We ran r²SCAN on off-center O on Ni's site in NiSi (Pnma) (remark: not checked against measurements) and found that its formation energy relative to the most stable O site in the extreme Ni-rich limit, where a native defect has zero formation energy is 0.61 eV.

When the oxygen interstitial neighboring a vacant titanium site in pentatitanium trisilicide (Ti5Si3) (P63/mcm, #193) (vacancy on Ti Wyckoff site 4d) is calculated with RPBE (remark: not checked against measurements; a lower pair with a displaced host atom isn't counted; only metastable, as the same atoms are lower as a pair), the formation energy relative to the most stable O site in the extreme Ti-rich limit, where a native defect has zero formation energy is 5.88 eV, the formation energy relative to the most stable O site in the extreme Si-rich limit, where a native defect has zero formation energy is 4.45 eV and the relative formation energy of O (most stable site = 0) at chemical potentials midway between the two limits is 5.17 eV.

We ran r²SCAN on off-center O on the Si site in platinum monosilicide (PtSi) (Pnma, #62) (remark: not checked against measurements; a lower pair with a displaced host atom isn't counted; the crystal distorts easily, so it may depend on the cell; may depend on the cell's size; only metastable, as the same atoms are lower as a pair) and found that its formation energy relative to the most stable O site in the extreme Pt-rich limit, where a native defect has zero formation energy is 1.74 eV, its formation energy relative to the most stable O site in the extreme Si-rich limit, where a native defect has zero formation energy is 2.85 eV and its relative formation energy of O (most stable site = 0) at chemical potentials midway between the two limits is 2.29 eV.

We ran RPBE on the oxygen interstitial neighboring a vacant aluminum site in intermetallic Al5W (P6322, #182) (vacancy on the 2d Al site, in a hole beside the vacant site) (remark: not checked against measurements; probably only metastable against splitting into two defects) and found that its formation energy relative to the most stable O site in the extreme Al-rich limit, where a native defect has zero formation energy is 2.81 eV, its formation energy relative to the most stable O site in the extreme W-rich limit, where a native defect has zero formation energy is 2.33 eV and its relative formation energy of O (most stable site = 0) at chemical potentials midway between the two limits is 2.57 eV.